{"compound": "InZnS2Cl", "space_group": "I-4", "method": "DFT-HSE06", "magnetic moment [μB/atom]": 0.0}